Simulation summary

r²SCAN run on Mo2C (space group Pbcn), sodium interstitial defect finished: Bader charge of Na = 0.69 e, magnetic moment of Na = 0 μB, relaxation volume = 12.9 Å³, shortest Na-Mo distance = 2.34 Å, shortest Na-C distance = 2.36 Å
r²SCAN run on TaN (space group P-6m2), Na on Ta's site (remark: a structure wasn't relaxed in its final electronic state) finished: Bader charge of Na = 0.79 e, magnetic moment of Na = 0.03 μB, relaxation volume = 0.5 Å³, shortest Na-N distance = 2.32 Å, shortest Na-Ta distance = 2.83 Å